At the DFT (r2SCAN) level, the (10-10) SrRh2O6 surface (P-31m) (terminated by half a layer of SrO2 over Rh, from the bulk band edges) shows an electron affinity χ of 4.88 eV. According to DFT (r2SCAN), the (100) Ba3AlO4F surface (Pnma) (terminated by O over Ba, from the bulk band edges) has an electron affinity χ of -0.02 eV. At the DFT (r2SCAN) level, the (110) SrLa3MgAlO8 surface (Amm2) (terminated by SrLa3MgAlO8 over SrLa3MgAlO8, from the bulk band edges) shows an electron affinity χ of 1.25 eV. At the hybrid DFT (HSE06) level, the (110) stannite-type Cu2ZnSiTe4 surface (terminated by half a layer of Cu2Te2 over ZnSiTe2, from the bulk band edges) shows an electron affinity χ of 4.27 eV. According to hybrid DFT (HSE06), the (10-10) surface of wurtzite BeO (P63mc) (ending in BeO over BeO, from the bulk band edges) has an electron affinity χ of -1.22 eV. As measured, BeO (P63mc) has an electron affinity of 1.5 eV. At the hybrid DFT (HSE06) level, the (110) trirutile magnesium antimonate surface (terminated by 3 O over Mg2Sb4O6, from the bulk band edges) shows an electron affinity χ of 6.09 eV. At the r²SCAN+U level, the (001) orthorhombic bismuth chromite surface (terminated by 2 O over O, from the bulk band edges) shows an electron affinity χ of 2.17 eV. According to hybrid DFT (HSE06), the (100) Hf3GeO8 surface (P-43m) (terminated by 2 O over 2 Hf, from the bulk band edges) has an electron affinity χ of 2.78 eV. At the hybrid DFT (HSE06) level, the (100) Al4SnO7 surface (Pmn21) (terminated by AlO over O, from the bulk band edges) shows an electron affinity χ of 2.32 eV. At the hybrid DFT (HSE06) level, the (40-1) surface of MgB2O4 (magnesium metaborate) (C2/c) (terminated by O over BO, from the bulk band edges) shows an electron affinity χ of -0.09 eV. According to hybrid DFT (HSE06), the (111) surface of podlesnoite (BaCa2(CO3)2F2) (terminated by O over O and CaC, from the bulk band edges) has an electron affinity χ of 0.40 eV. At the r²SCAN+rVV10 level, the (010) MgHg2S3 surface (Imm2) (terminated by HgS over MgS, from the bulk band edges) shows an electron affinity χ of 5.41 eV. At the hybrid DFT (HSE06) level, the (001) orthoferrite YFeO3 surface (terminated by O over 2 O and Y, from the bulk band edges) shows an electron affinity χ of 2.41 eV. At the r²SCAN+rVV10 level, the (111) surface of K2Te (Fm-3m) (ending in K over Te, from the bulk band edges) shows an electron affinity χ of 1.23 eV. According to DFT (r2SCAN), the (001) surface of Zn2O(SO4) (C2/m) (terminated by O over S, from the bulk band edges) has an electron affinity χ of 4.61 eV. At the DFT (r2SCAN) level, the (101) SrZnAsF surface (P4/nmm) (terminated by Sr over ZnF, from the bulk band edges) shows an electron affinity χ of 1.59 eV.